Crystal; Symmetry; System; Theory; Remark; Result
amorphous In-Ga-Zn-O (In:Ga:Zn = 4:2:3); -; "O atom (bonded to 3 In; 2.90 Å from the defect) at an O vacancy (charge +2; the missing O was bonded to 1 In, 1 Ga and 1 Zn; nearest metals Zn at 2.2 Å, In at 2.2 Å, Ga at 2.3 Å, Zn at 3.3 Å and In at 3.4 Å)"; DFT (r2SCAN); "such values missed their lab check; a learned potential made the glass; the sign means little, as η is near 1"; "¹⁷O quadrupole coupling C_Q (eQV_zz/h) 4.98 MHz; η_Q 0.91"
In4PbBi3; I4/mcm; r2SCAN structure; r2SCAN + spin-orbit coupling; without dispersion, so weakly bound layers or chains may lie too far apart; mean Fermi velocity v_F 4.19 ×10⁵ m/s
gaseous Sn(OH)(acac); -; name: (acetylacetonato)(hydroxo)tin; ωB97M-V without VV10//ωB97X-D3(BJ); -; μ 3.93 D
amorphous Ga-Zn-O with Ga:Zn = 1:2; -; "O atom (bonded to 1 Ga and 2 Zn; 2.70 Å from the defect) at interstitial H (charge -1; as a hydroxyl; nearest metals Zn at 2.4 Å, Ga at 2.5 Å, Zn at 2.5 Å, Zn at 2.5 Å and Ga at 3.0 Å)"; DFT (r2SCAN); "such values missed their lab check; a learned potential made the glass; metals trap two of the electrons, and in HSE06 such forms are almost never as stable as charge +1"; "¹⁷O quadrupole coupling C_Q (eQV_zz/h) 5.51 MHz; η_Q 0.38"
Ge-doped polar orthorhombic Hf0.5Zr0.5O2 (Pca2₁) with Ge on 6.25% of cation sites; -; unstressed, one Hf15Zr15Ge2O64 SQS, uniform polarization inversion, SA-type oxygen displacement across the cation planes, Pbcm structure on the path; r2SCAN+rVV10; "this method missed its lab check; real films switch at far lower fields"; "intrinsic E_c from the steepest slope of the path (forward) 17.8 MV/cm; intrinsic coercive field from the maximum slope of the switching path, backward 18.0 MV/cm"
interstitial F at the metastable form of the coincidence interface of tetragonal MoSi2(110) with O-terminated α-quartz SiO2(0001); -; Γ = 1/1.59 atoms/nm², 9:7 interface supercell, twisted by 19°, SiO2 lattice strained 4.4% and 4%; DFT (r2SCAN); "not checked against measurements; an idealized interface, with no sites tried inside the SiO2; the partner has distorted; the clean interface may be only metastable; the host has moments that may be an artifact; the conductor would break within itself first; the fracture surfaces are metastable; the bare oxygen-rich face may have a lower form"; free surface segregation energy, bulk MoSi2 interstitial site → MoSi2 fracture surface (negative when surface-bound) -6.77 eV
ZB GaAs; -; substitutional P impurity at the Ga site, q = +1, S = 1/2, n_def = 1 × 10²⁰ cm⁻³, no scattering by free electrons or holes; r2SCAN + T-matrix and Boltzmann transport; "this method missed its lab check on dopants that give free carriers; the defect's scattering is probably a little low; leaves out scattering by the defect's spin or reorientation"; "lattice thermal conductivity suppression (1 − κ_L/κ_L,0) at 300 K 59 %; extra thermal resistivity at T = 300 K 34 m K/kW"
the second intermediate in the aqueous cleavage of the Si-Si bond of SiF3-SiH3 (a cluster model of silicon) by F⁻; -; "3 further explicit waters, etchant at 1 mol/L, associative path; at this point: adduct"; ωB97M-V/SMD//B3LYP-D4; -; "WBI(Si–Si_leaving) 0.83; IAO net charge q(Si) of the central atom 1.67 e; partial charge on the leaving silicon from intrinsic atomic orbital analysis 0.21 e; Si-O Wiberg bond order (new bond) 0.37"
freestanding (110)-oriented tetragonal HfO2 (P42/nmc) thin film with a thickness of 5 cation layers; -; pristine surface, fixed symmetry, indexed using lattice parameters 3.6, 3.6 and 5.2 Å; r2SCAN+rVV10; "not checked against measurements; keeps its phase only while its symmetry is held"; "mean Bader charge of the cations in cation layer 1, counted inward from the surface and averaged over the two faces 2.59 e; mean Bader charge of the cations in cation layer 2, counted inward from the surface and averaged over the two faces 2.67 e; mean Bader charge of the cations in cation layer 3, counted inward from the surface and averaged over the two faces 2.66 e"
O vacancy occupied by a single H atom in amorphous In-Ga-Zn-O (In:Ga:Zn = 2:1:2); -; mean over sites, E_F = E_c, versus ½O2 and ½H2; HSE06 (relaxed in HSE06); "a learned potential made the glass; not checked against measurements"; ΔE_f (charge +1) 2.95 eV
low-density amorphous structure of InGaZnO4 at 5.53 grams per cubic centimetre; -; O atom (bonded to 1 In and 2 Ga at 1.85 to 2.16 Å), undefected host, quenched structure no. 2; DFT (r2SCAN); "such values missed their lab check; a learned potential made the glass"; "¹⁷O quadrupole coupling C_Q (eQV_zz/h) 4.16 MHz; η_Q 0.65"
rutile TiO2; P42/mnm; vacancy of Ti, charge 0, spin 1, about C1 symmetry, nucleus: O with 2 Ti at 1.79 to 1.81 Å, 2.45 Å from the atom with the most spin; r2SCAN on HSE06 geometries; "the state is in doubt; in a test radical the isotropic part was over 25% off the all-electron value"; "isotropic hyperfine parameter a for ¹⁷O -3.93 MHz; uniaxial hyperfine constant b of the oxygen-17 nucleus (A∥ = a + 2b) -2.89 MHz"
aqueous reaction in which a water molecule cleaves the Si-O bond of SiF3-OB(OH)2 (model cluster for borosilicate glass); -; 3 additional explicit water molecules, pure water, associative mechanism; DLPNO-CCSD(T)/CBS//B3LYP-D4 plus ωB97M-V/SMD solvation; "this method missed its lab check; in ωB97M-V/SMD it lies below a neighboring minimum, so is no barrier from that side"; "TS2 free energy referenced to the free reactants (H-transfer step, T = 25 °C) 18.2 kJ mol⁻¹; ΔG(TS4) vs. separated reactants (Si–O cleavage, 25 °C) 24.1 kJ mol⁻¹"
silanol-terminated SiO2 (α-cristobalite, (101) face) with 4.9 single ≡Si–OH sites per nm²; -; "surface Si atom (bonded to 3 O, and to F of the adsorbate; 1.4 Å below the adsorbate-free surface's top heavy atom) beside reacted F2 (split into F (on Si) and FHO (with OH from the slab, with no bond to the surface)), surface coverage 0.61 nm⁻²"; r2SCAN+rVV10; other products may be lower; "length of the shortest silicon–oxygen bond 1.61 Å; longest Si–O bond length 1.62 Å; Si–F bond length to the adsorbate 1.57 Å"
(001) face of silicon (2×1 structure, rest of the surface covered with H); -; gain peak (mostly the symmetric Si-H stretch of SiH3 bonded to Si) in the infrared difference spectrum (after less before, reacting groups only, field normal to the surface, 20 cm-1 line width) of the step Si2H6(g) → SiH3* + SiH3* (at the two atoms of one dimer (bare Si and bare Si)), supercell cross-section 2.4 nm²; r2SCAN+rVV10; "not checked against measurements; this method's intensities are noisy on Si and Ge, and weak ones by twofold or more; the product may have lower forms"; ΔI_IR gained per cell (equal-height single line) 42 km/mol
gaseous S3⁺; -; doublet, rearranged, cation of: trisulfur; ωB97X-D3(BJ); -; zero-point energy correction 0.095 eV
bare Ru(0001); -; "reaction Hf(NMe2)4 → C8H23HfN4* + H* (by C-H scission; Hf(NMe2)4 = tetrakis(dimethylamido)hafnium) at a full inhibitor layer of benzotriazole (bound by benzotriazole → C6H5N3*; 1.9 per nm²), 1.57 nm² cell, gas at 10 Pa"; transition-state theory on rev-vdW-DF2//r2SCAN+rVV10; "not checked against measurements; assumes that the H is carried off; with estimated vibrations"; "lg(r_net / s⁻¹) per site, competing pathways excluded, T = 150 °C -1.5; lg(r_net / s⁻¹) per site, competing pathways excluded, T = 250 °C -2.5; lg(r_net / s⁻¹) per site, competing pathways excluded, T = 350 °C -3.2"
amorphous Ga-Zn oxide (Ga:Zn = 1:5); -; "Zn atom (bonded to 4 O; 3.56 Å from the defect) at an O vacancy holding one H (charge +1; as H on metal; the missing O was bonded to 4 Zn; nearest metals Zn at 1.7 Å, Zn at 2.1 Å, Zn at 2.7 Å, Zn at 2.7 Å and Ga at 3.2 Å)"; DFT (r2SCAN); "not checked against measurements; a learned potential made the glass; without the cell's charged background, about 0.2 eV higher per unit of positive charge; with the core hole its sign may differ"; "initial-state chemical shift of the Zn 1s binding energy from its mean in the defect-free film 0.24 eV; defect-induced initial-state shift in the Zn 1s binding energy of the same atom 0.06 eV"
the (30-31)[1-210] symmetric tilt grain boundary in AlB2-type TiB2; -; -; DFT (r2SCAN); not checked against measurements; work of separation 5.79 J/m2
Pca2₁ HfO2 with 12.5% Eu on cation sites, compensated by vacancies on 3.12% of O sites; -; no applied stress, random alloy modelled by one Hf28Eu4O62 SQS, single-domain, axis convention: 1 the longest axis, 3 parallel to P on the fluorite-referenced branch; DFT (r2SCAN); not checked against measurements; "elastic constant C11 325 GPa; elastic constant C22 373 GPa; elastic constant C33 378 GPa; elastic constant C23 130 GPa; elastic constant C13 108 GPa; elastic constant C12 138 GPa"
bare monoclinic ZrO2(-111); -; O atom (bonded to Mo, and to Zr of the surface) of intact adsorbed MoO2Cl2, coverage 0.75 per nm²; r2SCAN ΔSCF on r2SCAN+rVV10 geometries; "not checked against measurements; at best metastable, as a reacted form is lower"; "O 1s core-electron binding energy shift (ΔCEBE) relative to O bound to Mo in an isolated MoO2Cl2 molecule -2.63 eV; O 1s binding-energy shift excluding final-state relaxation, relative to O bound to Mo in gaseous MoO2Cl2 -1.08 eV; screening contribution to the O 1s binding energy shift with respect to O bound to Mo in gaseous MoO2Cl2 -1.55 eV"
chlorine-covered silicon (001) 2×1 surface; -; "reaction SiH4(g) + Cl* → SiH3* + HCl(g) (exchange with a surface group; the two bonds swap partners) at a surface Ge atom next to Si, periodic surface cell, 2.36 nm²"; rev-vdW-DF2//r2SCAN+rVV10; not checked against measurements; adsorption energy before reaction, E(adsorbed) − E(separated) -0.13 eV
crystalline InF3; R-3c; etch reaction InF3(s) + 3 Hhfac(g) → In(hfac)3(g) + 3 HF(g); rev-vdW-DF2//r2SCAN+rVV10; only r2SCAN+rVV10 has a lab check's verdict; overall reaction energy, normalised to the number of atoms removed 1.35 eV
Sr–In pair (neutral atoms, isolated); -; in the lowest electronic state located; scalar-relativistic r2SCAN; -; "highest occupied molecular orbital energy at a separation of 1.3 Å -2.88 eV; highest occupied molecular orbital energy at a separation of 1.4 Å -2.81 eV; highest occupied molecular orbital energy at a separation of 1.5 Å -2.73 eV; highest occupied molecular orbital energy at a separation of 1.6 Å -3.36 eV; highest occupied molecular orbital energy at a separation of 1.8 Å -3.35 eV; highest occupied molecular orbital energy at a separation of 2 Å -3.38 eV"
reaction Mo((CH3)3CN)2(CH3NCH2)(N(CH3)2)* → Mo((CH3)3CN)2(N(CH3)2)* + CH3NCH2* on Mo/N-terminated β-Mo2N(001); -; -; optB88-vdW//rev-vdW-DF2; "this method puts whole depositions too far uphill; the program warned about an electronic state"; ΔE_r (each adsorbed species calculated separately) -0.60 eV
clean AlN(10-10) surface; -; C atom (bonded to O, and to Al of the surface) of intact adsorbed CO, surface coverage 1.08 nm⁻²; PBEsol ΔSCF on r2SCAN+rVV10 geometries; "its lab check passed, but had no case like this; less sure, as electrons probably drifted into a level that the hole pulls down"; C 1s BE (vs. E_vac of the adsorbate-free surface, one-point calibration to experiment) 292.75 eV
clean C54-TiSi2(001); -; "reaction BuPO3H2 → O2P(OH)Bu* + H* (by O-H scission; BuPO3H2 = butylphosphonic acid), simulation cell cross-section 1.57 nm²"; RPBE//r2SCAN+rVV10; "r2SCAN+rVV10 missed its lab check on barriers; the slab has a lower form"; "activation barrier from the adsorbed state 0.58 eV; TS energy relative to separated reactants -0.43 eV"
host Si-O bond close to the interface of an amorphous La2O3 film on amorphous SiO2; -; 2.7 Å into the amorphous SiO2 from interface 1, total charge 0, reaction: Si-O + a free H atom → Si• + H-O; LC-ωPBE; "one path at one site in one model; an end point may not be fully relaxed; may include a change elsewhere in the stack; the path dips below its end; not checked against measurements"; energy difference between final and initial states, E_f − E_i -0.18 eV
zinc-blende GaP; -; substitutional Cu impurity at the Ga site, most stable configuration of each charge state; hybrid DFT (HSE06); not checked against measurements; "ΔV_rel (q = -2, E_F = E_V) -4.6 Å^3; defect relaxation volume in charge state -2 at E_F = E_CBM 1.8 Å^3; change in formation energy per unit tensile biaxial strain in the (001) plane for charge state -2 with the Fermi level at the valence band maximum 29 meV/%; formation energy change per unit tensile strain under [110] uniaxial stress, q = -2, E_F at the valence band maximum 14 meV/%"
Heusler Rh2CuSn; Fm-3m; -; LAK; not checked against measurements; "specific Sharvin conductance, (001) plane 0.588 ×10¹⁵ S/m²; specific Sharvin conductance, (110) plane 0.540 ×10¹⁵ S/m²; specific Sharvin conductance, (111) plane 0.559 ×10¹⁵ S/m²; orientation-averaged ballistic conductance per unit area 0.560 ×10¹⁵ S/m²"
zincite (ZnO); -; substitutional C impurity at the O site, neutral defect with 2 unpaired electrons; DFT (PBEsol); from a small supercell, whose images affect the defect strongly; "C–Zn distance to the 4 nearest Zn neighbors 1.98 Å; C–Zn bond-stretching stiffness for each of the 4 Zn atoms closest to C 6.1 eV/Å²"
hydroxylated (0001) surface of hexagonal La2O3 with 10.0 OH groups per nm²; -; "surface O atom (bonded to 5 La; 3.2 Å below the surface's top heavy atom; one of 4 alike)"; r2SCAN ΔSCF on r2SCAN+rVV10 geometries; "its lab check passed, but had no case like this; one of several forms of this termination; the surface is metastable, as it has a lower form; the substrate's O line converged slowly"; initial-state contribution to the O 1s core-level shift relative to the substrate peak -0.18 eV